DFT results

Se substituting for Cl in monoclinic C$_{7}$H$_{6}$Cl$_{2}$N$_{4}$ in #14 (Wyckoff position 4e at (0.39, 0.1, 0.78)) was studied in DFT-HSE06, where its (0/1+) donor level above the valence band equals 0.71 eV, its (0/1+) donor level below the conduction band equals 2.94 eV, its (1-/0) acceptor level above the valence band equals 2.46 eV and its (1-/0) acceptor level below the conduction band equals 1.19 eV.